| formula | system | theory | remark | ¹⁷O QCC (C_Q) [MHz] |
|---|---|---|---|---|
| amorphous In-Zn oxide (In:Zn = 1:5) | O atom (bonded to 1 In and 3 Zn; 3.78 Å from the defect) at interstitial H (charge +1; as a hydroxyl; nearest metals Zn at 2.3 Å, Zn at 2.4 Å, Zn at 2.5 Å, Zn at 2.6 Å and Zn at 3.1 Å) | HSE06 on r2SCAN geometries | such values missed their lab check; a learned potential made the glass | 1.65 |